{"formula": "12.5 cat.% La-doped tetragonal (P42/nmc) HfO₂ with charge-compensating vacancies on 3.12% of the oxygen sites and the dopants filling consecutive cation planes perpendicular to the c axis of the polar phase", "case": "Hf₂₈La₄O₆₂ supercell, zero stress", "xc": "r2SCAN+rVV10", "remark": "the tetragonal cell is distorted, and is tetragonal only on average; the cell is held, and may deform if free; the atoms moved further after the cell was relaxed, which leaves some stress", "average Born effective charge of La [e]": 4.27, "average Born effective charge of Hf [e]": 5.22, "average Born effective charge of O [e]": -2.63}